Simulation summary

1. amorphous InGaZnO4, O atom (bonded to 1 Ga and 2 Zn; to 2 Ga and 2 Zn without the defect; 3.06 Å from the defect) at an O vacancy (charge +2; the missing O was bonded to 1 Ga and 3 Zn; nearest metals Zn at 2.1 Å, Zn at 2.6 Å, Zn at 2.7 Å, Ga at 2.9 Å and In at 3.5 Å): r2SCAN (remark: such values missed their lab check; a learned potential made the glass) ¹⁷O C_Q 4.61 MHz, quadrupolar asymmetry 0.71